Computed values

a-InGaZnO4 at a low density of 5.53 g/cm³, O atom (neighbours Zn at 1.89 Å (which has 4 O), In at 2.18 Å (5 O), In at 2.20 Å (5 O), In at 2.24 Å (6 O); 2.63 Å from the defect) at interstitial H (charge -1; as H on metal; nearest metals In at 1.8 Å, In at 2.3 Å, Ga at 3.2 Å, Zn at 3.5 Å and Ga at 3.5 Å)
functional: r²SCAN
remark: not checked against measurements; a learned potential made the glass; usually not the lowest form at this charge; without the cell's charged background, about 0.2 eV higher per unit of positive charge; with the core hole its sign may differ
O 1s XPS binding energy shift (initial-state approximation) referenced to the mean of all O sites in the defect-free film: -0.55 eV
O 1s binding energy shift in the initial-state approximation, relative to the same atom without the defect: -0.54 eV